Computed values

1. hexagonal CuNiZr in P$\bar{6}$2m: PBEsol calculated band gap 0.0 eV
2. monoclinic SnZrMg$_{4}$O$_{8}$ in P2/m, (001)-plane biaxial strain: +4.5%, cell clamped out of plane: PBEsol (remark: doubtful) hole mass (harmonic mean over directions) 2.276 m_e
3. Cd₆SeSTe₄ in C222: MS2 calculated smallest direct gap 0.819 eV
4. orthorhombic PdPtFeMn in Pmmm, in the MnFePtNi lattice: TPSS density of states within about 0.2 eV of the Fermi level 1.005 states/eV per atom, mean Fermi velocity 3.419 10⁵ m/s, spin polarisation near the Fermi level 32.45 %, largest spin moment on one atom 2.774 μB